When neutral germanium on the silicon site (Ge_Si) (3-fold site) in Si2CGe (space group P3m1) (36-atom supercell) is calculated with PBE, the N(E) within ~0.4 eV of E_F is 0.172 states/eV per atom. When LaCu2Ge2 (space group I4/mmm) is calculated with LDA (VWN), the N(E) within ~0.4 eV of E_F is 0.271 states/eV per atom. When a neutral aluminum vacancy (V_Al) in MgCu2-type ScAl2 (24-atom supercell) is calculated with r²SCAN (remark: doubtful), the N(E) within ~0.4 eV of E_F is 0.645 states/eV per atom. We ran LAK on Ti6Ir7Al16 (space group Fm-3m) (remark: doubtful) and found that its N(E) within ~0.4 eV of E_F is 0.430 states/eV per atom. When MoCu2Rh (space group P-6m2) is calculated with r²SCAN, the N(E) within ~0.4 eV of E_F is 0.793 states/eV per atom. We ran PW91 on Ag (space group I4/mmm) and found that its N(E) within ~0.4 eV of E_F is 0.268 states/eV per atom. When Al6As (space group R-3m) is calculated with PBE+D3(BJ)+SOC (remark: doubtful: the average over energy may be far from the value at the Fermi level itself, and can even change the other way), the N(E) within ~0.4 eV of E_F is 0.349 states/eV per atom. We ran r²SCAN on B substituting for C in LiC6 (space group P6/mmm) (8.33% B) and found that its N(E) within ~0.4 eV of E_F is 0.109 states/eV per atom.